Simulation summary

- NaAgHgSiSeTe3 in P1: DFT (PBEsol) average distance from Na to its 4 nearest neighbors 2.990 Å
- Rb2NaAgTiSe4 in C222: r2SCAN meta-GGA average distance from Na to its 4 nearest neighbors 2.833 Å